1. ordered Zn0.25Hg0.75S (space group No. 215): r2SCAN+D3(BJ) (remark: doubtful: it includes the strain energy of another functional's geometry) energy of mixing from HgS and ZnS in the F-43m structure 11.06 meV/atom